[PBEsol] MnCo3Ga2(010) slab in Cmmm, slab thickness = 11.9 Å: net magnetic moment μ = 0.77 μB/atom
[r²SCAN] HfFeIr2CoNiGa2 in I212121: net magnetic moment μ = 0.51 μB/atom
[r²SCAN] Mn3Fe2Ge3 in P63/mcm: net magnetic moment μ = 1.71 μB/atom
[HSE06] ferberite (FeWO4), (001) surface plane, slab thickness = 7.4 Å: net magnetic moment μ = 0.67 μB/atom
[HISS] Co, (0001) film, about 10 Å thick, with Fe for the outermost Co: net magnetic moment μ = 2.29 μB/atom
[HSE06] GdAg2 in I4/mmm: net magnetic moment μ = 2.41 μB/atom
[r²SCAN] ordered MnGaAl0.5In0.5 in Amm2: net magnetic moment μ = 0.78 μB/atom
[r²SCAN] TaCo2In(110) slab in Fm-3m, slab thickness = 8.6 Å: net magnetic moment μ = 0.39 μB/atom
[optB88-vdW] Ca5Ir3S6O6 in P-62m: net magnetic moment μ = 0.17 μB/atom
[PBEsol] FePdNi in P-6m2: net magnetic moment μ = 1.27 μB/atom
[r²SCAN+rVV10] Sb2CrS6 in C2/m, two-dimensional structure, 2-layer: net magnetic moment μ = 0.26 μB/atom
[PBEsol] Fe3B4 in Immm, (010) surface, 4.4 Å film: net magnetic moment μ = 0.63 μB/atom
[HISS] NaMgCuF6(11-20) slab in P312, slab thickness = 7.7 Å (remark: doubtful: the run may have ended in a false, metastable or unconverged electronic or spin state): net magnetic moment μ = 0.07 μB/atom
[r²SCAN] Pd4Co3NiGe4 in I-42m: net magnetic moment μ = 0.16 μB/atom
[r²SCAN+rVV10] HMnCl3 in P-1 (remark: not the ground state): net magnetic moment μ = 1.00 μB/atom
[HSE06] MnCoGe in Pnma, (010) surface, 7.4 Å film: net magnetic moment μ = 1.80 μB/atom